Ca₂AgN (calcium silver nitride) [Cmcm] was studied in PBEsol, where its bulk modulus B_0 equals 57 GPa. Silicon replacing aluminum (Si_Al) in In₂AlPSb₂ [I-4m2] (1 out of 5) was studied in r2SCAN (remark: doubtful), where its substitution energy E_sub equals 1.54 eV. Within TM, a neutral Ca vacancy in CaSn2S5 [Pmmn] (32-atom cell) is found to have a net μ_spin per cell of 2 μ_B and a maximum local spin moment of 0.285 μ_B. intermetallic IrPt₃Ni₃ [R-3] was studied in LDA, where its total magnetic moment per atom equals 0.27 μB/atom. Within PBEsol, the (10-10) surface of Ca3IrIn3Ge2 [P-62m] (6.3 Å film) is found to have a surface energy γ of 1.01 J/m2. Tellurium replacing selenium (Te_Se) (site 2 of 5) in a sheet of ordered W₀.₄Mo₀.₆Se₂ (1 out of 20) was studied in PBEsol (remark: doubtful), where its ionization potential equals 5.18 eV. Within r2SCAN, the neutral antimony vacancy (V_Sb) (site 1 of 3) in In₂GaAl₃Sb₆ (indium gallium aluminum antimonide) [P-4m2] (24-atom supercell) is found to have a mean outward NN displacement Δr around the defect of -0.255 Å and a maximum host-atom displacement of 0.947 Å. Within r2SCAN, the neutral aluminum vacancy (V_Al) in intermetallic CrPt₂Al [P4/mmm] (32-site supercell, all Δμ = 0 relative to the elemental phases) is found to have a ΔE_f of 2.71 eV.